{"compound": "27R-SiC", "experiment": "SiC (β, cubic, F-43m): formation enthalpy = -65.3 kJ/mol (298 K)", "method": "HSE06", "E_f [eV per atom]": -0.28}